At the optB86b-vdW level, BiGaCl4 in Cm shows a ρ of 4.05 g/cc and an E_compound − E_competing phases of 47 meV/atom.
At the DFT-r2SCAN level, tetragonal intermetallic YCoIn₅ in P4/mmm shows a magnetic moment of 0.00 μB per atom.